DFT results

## HfZrTiN3 (Cm)
PET-MAD-S 1.6 (machine-learned potential) results
energy relative to the P2/m order: -3.297 meV/atom

## LiNaBi2Te4 (Cmmm)
SOGGA results
remark: doubtful: it includes the strain energy of another functional's geometry
energy relative to the P2/m order: 81.18 meV/atom